When the 180° wall between polar domains on the (112̄0) plane of wurtzite Al₀.₇₅₀Gd₀.₂₅₀N (a-plane (armchair) inversion domain boundary, one random occupation of 240 lattice sites) is calculated with LDA on r²SCAN+rVV10 geometries (remark: not checked against measurements), the wall energy is 235 mJ/m² and the mean domain-wall motion barrier (rigid planar wall, one step) is 176 mJ/m². We ran PBEsol on the 180° domain wall on (31-40) in wurtzite GaN (an IDB* with a kink every 3½ cells, whose step moves those kinks, at +1% biaxial strain across the polar axis) (remark: not checked against measurements) and found that its wall energy is 334 mJ/m², its activation energy per unit area for moving the entire domain wall one step is 136.1 mJ/m² and its polarization difference across the domain wall is 260.1 μC/cm².